Computed values

| Crystal | Case | Functional | Remark | Result |
|---|---|---|---|---|
| gas-phase reaction GaMe2(NHiPr) → GaMe2(NH2) + propene | - | PBE0-D3(BJ) | not checked against measurements | ΔH‡ (298 K), one step 285.0 kJ/mol; STS − S_reactants at 298 K and 1 bar, single step 0 J/(mol K) |
| protonolysis reaction BCl₃(g) + HN(CH₃)₂(g) → BCl₂N(CH₃)₂(g) + HCl(g) | - | r²SCAN-D4//ωB97X-D3(BJ) | the same calculation in ωB97M-V missed its lab check on activation energies | activation enthalpy ΔH‡ at 298 K for the singlet pathway from isolated reactants -18.0 kJ/mol |
| the gas-phase reaction Se(OiPr)2 → Se(OH)(OiPr) + propene | - | ωB97M(2)//PBE0-D3(BJ) | not checked against measurements | ΔH‡ (298 K), one step 237.1 kJ/mol |
| gas-phase reaction HfEt4 + H2O → HfEt3(OH) + C2H6 | - | CCSD(T)//PBE0-D3(BJ) | not checked against measurements; the reactants first form a complex; the barrier from the reactants' complex may be much higher | ΔH‡ (298 K), one step, relative to separated reactants -22.4 kJ/mol |
| gas-phase reaction Nb(NtBu)H(NEt2)2 → Nb(NtBu)(NEt2) + HNEt2 | - | CCSD(T)//PBE0-D3(BJ) | not checked against measurements; the saddle lies below the separated products; the products need a change of spin | ΔH‡ (298 K), one step 208.0 kJ/mol |
| the gas-phase reaction SeH(NCO) → Se + HNCO | - | r²SCAN-D4//PBE0-D3(BJ) | not checked against measurements; the products need a change of spin | ΔH‡ (298 K), one step 166.9 kJ/mol |
| gas-phase abstraction reaction of ZnCl₂ with CH₃ to give ZnCl and CH₃Cl | - | CCSD(T)//ωB97X-D3(BJ) | the same calculation in ωB97M-V missed its lab check on activation energies; its basis overbinds saddles with such heavy atoms, so the barrier is probably too low | enthalpy of activation at 298 K (doublet pathway, from separated reactants) 106.0 kJ/mol |
| gas-phase reaction V(OEt)4 → V(OH)(OEt)3 + C2H4 | - | PBE0-D3(BJ) | not checked against measurements | ΔH‡ (298 K), one step 252.5 kJ/mol; STS − S_reactants at 298 K and 1 bar, single step 4 J/(mol K) |
| gas-phase reaction SnH3(OMe) → SnH2 + MeOH | - | r²SCAN-D4//PBE0-D3(BJ) | not checked against measurements | ΔH‡ (298 K), one step 173.2 kJ/mol |
| gas-phase reaction SiH3(OtBu) → SiH3(OH) + Me2C=CH2 | - | ωB97M-V//PBE0-D3(BJ) | not checked against measurements | ΔH‡ (298 K), one step 231.4 kJ/mol; Gibbs activation energy of the one-step reaction at 298 K and 1 bar 227 kJ/mol; Gibbs activation energy of the one-step reaction at 500 K and 1 bar 226 kJ/mol; Gibbs activation energy of the one-step reaction at 700 K and 1 bar 225 kJ/mol |
| the gas-phase reaction SnCl3(NHiPr) → SnHCl3 + HN=CMe2 | - | ωB97M-V//PBE0-D3(BJ) | not checked against measurements | ΔH‡ (298 K), one step 210.2 kJ/mol; Gibbs activation energy of the one-step reaction at 298 K and 1 bar 212 kJ/mol; Gibbs activation energy of the one-step reaction at 500 K and 1 bar 212 kJ/mol; Gibbs activation energy of the one-step reaction at 700 K and 1 bar 212 kJ/mol |
| gas-phase oxidative addition Ir(MeCp) + NH3 → IrH(MeCp)(NH2) | - | r²SCAN-D4//ωB97X-D3(BJ) | the same calculation in ωB97M-V missed its lab check on activation energies; strong spin-orbit coupling is left out | enthalpy of activation at 298 K (triplet pathway, from separated reactants) -88.8 kJ/mol |
| gas-phase reaction Te(OiPr)2 + NH3 → Te(NH2)(OiPr) + iPrOH | - | PBE0-D3(BJ) | not checked against measurements; the barrier from the reactants' complex may be much higher | ΔH‡ (298 K), one step, relative to separated reactants 67.4 kJ/mol; activation entropy ΔS‡ at 298 K and 1 bar, elementary step, referenced to the isolated reactants -155 J/(mol K) |
| gas-phase reaction ZnH(OEt) → ZnH(OH) + C2H4 | - | ωB97M(2)//PBE0-D3(BJ) | not checked against measurements | ΔH‡ (298 K), one step 254.2 kJ/mol |
| gas-phase reaction In(OiPr)3 + H2S → In(OiPr)2(SH) + iPrOH | - | ωB97M-V//PBE0-D3(BJ) | not checked against measurements; the reactants first form a complex; the barrier from the reactants' complex may be much higher | ΔH‡ (298 K), one step, relative to separated reactants -41.6 kJ/mol; Δ‡G (one step, 298 K, 1 bar, from separated reactants) 4 kJ/mol; Δ‡G (one step, 500 K, 1 bar, from separated reactants) 36 kJ/mol; Δ‡G (one step, 700 K, 1 bar, from separated reactants) 67 kJ/mol |
| gas-phase reaction LaI3 + H2O → LaI2(OH) + HI | - | r²SCAN-D4//PBE0-D3(BJ) | not checked against measurements; the saddle lies below the separated products; the reactants first form a complex; the barrier from the reactants' complex may be much higher | ΔH‡ (298 K), one step, relative to separated reactants -9.2 kJ/mol |
| homogeneous gas-phase reaction of MoO₂Br₂ with SiH₃N(CH₃)₂ producing MoO₂(N(CH₃)₂)Br with release of SiH₃Br | - | r²SCAN-D4//ωB97X-D3(BJ) | not checked against measurements | activation enthalpy ΔH‡ at 298 K for the singlet pathway from isolated reactants 26.7 kJ/mol |
| gas-phase silylation Ru(Me-amd)2(CO)2 + Si2H6 → Ru(Me-amd)(SiH3)(CO)2 + SiH3N(C(CH3)(NCH3))(CH3) | Me-amd: N,N'-dimethylacetamidinate | PBE0-D3(BJ)//ωB97X-D3(BJ) | not checked against measurements | activation enthalpy ΔH‡ at 298 K for the singlet pathway from isolated reactants 96.8 kJ/mol |
| gas-phase reaction SiCl3(CH2CH2CH3) + SiH(OSiH3)3 → Si(OSiH3)3(SiCl2(CH2CH2CH3)) + HCl | second reactant: a molecular model of a hydride; surface modeled: silica | r²SCAN-D4//ωB97X-D3(BJ) | not checked against measurements | activation enthalpy ΔH‡ at 298 K for the singlet pathway from isolated reactants 213.9 kJ/mol |
| gas-phase reaction SiHCl3 → SiCl2 + HCl | - | ωB97M(2)//PBE0-D3(BJ) | not checked against measurements | ΔH‡ (298 K), one step 296.3 kJ/mol |
| gas-phase reaction Y(MeCp)3 + NH3 → Y(MeCp)2(NH2) + MeCpH | - | PBE0-D3(BJ) | not checked against measurements; the saddle lies below the separated products; the barrier from the reactants' complex may be much higher | ΔH‡ (298 K), one step, relative to separated reactants 48.1 kJ/mol; activation entropy ΔS‡ at 298 K and 1 bar, elementary step, referenced to the isolated reactants -140 J/(mol K) |
| gas-phase reaction AlH(CH3)I → Al(CH3) + HI | - | RPBE//PBE0-D3(BJ) | the same calculation in ωB97M-V missed its lab check on main-group barriers; the saddle lies below the separated products | enthalpy of activation at 298 K for a single step 209.6 kJ/mol |
| the gas-phase reaction SiH2I2 → SiHI + HI | - | ωB97M(2)//PBE0-D3(BJ) | the same calculation in ωB97M-V missed its lab check on main-group barriers; the saddle lies below the separated products | enthalpy of activation at 298 K for a single step 246.4 kJ/mol |
| the gas-phase ligand exchange Ru(C2H5)Cp(CO)2 + SiH2Cl2 → RuCpCl(CO)2 + SiH2ClCH2CH3 | - | PBE0-D3(BJ)//ωB97X-D3(BJ) | not checked against measurements; part of the path wasn't followed, so the barrier may be higher | activation enthalpy ΔH‡ at 298 K for the singlet pathway from isolated reactants 126.4 kJ/mol |